DFT results

1. tetragonal SrPbS₂ (P4/mmm): r2SCAN with spin–orbit coupling magnitude of the valence-band spin splitting 0.00 meV, linear spin-splitting coefficient for holes 0.00 eV Å, spin splitting ΔCB 0.00 meV, linear spin-splitting coefficient of the conduction band 0.00 eV Å